First-principles data

With r2SCAN, we obtain for ScNbZn17 in R3m a 3d-projected local density of states at the Fermi level per eV per scandium atom of 0.91, a 4d-projected local density of states at the Fermi level per eV per niobium atom of 1.49 and a 3d-projected local density of states at the Fermi level per eV per zinc atom of 0.006.
Calculations on Mg2In3TiS8 in R-3m with r2SCAN yield an electron band mass of 0.94 mₑ.
With r2SCAN, we obtain for SrMg2InGa in I4mm a formation energy per atom of -0.38 eV/atom.
With HSE06, we obtain for Y2RuSi2 in C2/m a calculated band-gap energy of 0.00 eV.
Calculations on NiPd in R-3m with r2SCAN yield a mean net atomic charge of Ni from Bader analysis of 0.25 e and a mean net atomic charge of Pd from Bader analysis of -0.25 e.
Calculations on Tb2CoGa8 in P4/mmm with r2SCAN yield a Tb 5d orbital occupancy per atom of 2.6, a DOS-weighted average of E − EF over occupied Tb 5d states of -2.91 eV, a Co 3d orbital occupancy per atom of 8.0, a DOS-weighted average of E − EF over occupied Co 3d states of -1.80 eV, a Ga 4s orbital occupancy per atom of 1.1 and a DOS-weighted average of E − EF over occupied Ga 4s states of -6.42 eV.
With r2SCAN+U+rVV10, we obtain for Cs2PbCoBr6 in C2/m an E above hull of 40 meV/atom, a crystal density of 4.79 g/cc and an E_form (SOC) of -1.318 eV/atom.
With r2SCAN+rVV10, we obtain for Tl3AgU2Te6 in C2/m a Tl 6s orbital occupancy per atom of 1.9, a DOS-weighted average of E − EF over occupied Tl 6s states of -5.02 eV, a Tl 6p orbital occupancy per atom of 1.1, an Ag 4d orbital occupancy per atom of 9.9, a DOS-weighted average of E − EF over occupied Ag 4d states of -3.80 eV and a U 6d orbital occupancy per atom of 2.5.
Calculations on Cs2Ni3F8 in C2/m with r2SCAN+U yield an average QTAIM atomic volume of Cs of 36.0 Å3, an average QTAIM atomic volume of Ni of 9.2 Å3 and an average QTAIM atomic volume of F of 14.8 Å3.
Calculations on FrRuCl6 in R-3m with r2SCAN+rVV10 shifted to the HSE06 gap yield a calculated absorption edge offset above Eg of 0.30 eV, a direct absorption onset at α = 10 μm⁻¹ of 2.05 eV, an α at 589 nm (direct transitions only) of 14 per μm and an ideal solar cell efficiency for a 0.5 μm thick absorber with direct absorption only of 22.7 %.
With r2SCAN+U shifted to the HSE06 gap, we obtain for Ag(VO)2(PO4)2 in P21/c an index of refraction at 589 nm for light polarized 23° from the c-axis of 2.10, a refractive index at 589 nm for light polarized at 25° to a of 2.15 and a b-axis refractive index at 589 nm of 2.36.
Calculations on DyAgSn in P63mc with r2SCAN yield a (ρλ)_max (worst transport axis) of 138 ×10⁻¹⁶ Ω m².
With r2SCAN, we obtain for Ca2In3Sn3 in Pmmm a lightness (L*) of 91, an a* value of 1, a yellowness (b*) of 1 and a chroma C* of 1.
With r2SCAN+rVV10, we obtain for Ag2SnSe2 in C2/c an absorption cross section per unit volume of a small sphere in water from 400 to 700 nm of 14 μm²/μm³ and an absorption cross section per unit volume of a small sphere in water from 700 to 1350 nm of 1.8 μm²/μm³.
Calculations on MgOsF6 in R-3 with r2SCAN yield an effective mass of electrons in the (001) plane of 18 mₑ and an electron effective mass along c of 28 mₑ.
Calculations on Cs2MgU2Te6 in C2/m with r2SCAN+rVV10 yield a Cs 5p orbital occupancy per atom of 6.0, a DOS-weighted average of E − EF over occupied Cs 5p states of -9.19 eV, a U 6d orbital occupancy per atom of 2.4, a U 5f orbital occupancy per atom of 2.9, a DOS-weighted average of E − EF over occupied U 5f states of -0.82 eV and a Te 5s orbital occupancy per atom of 1.7.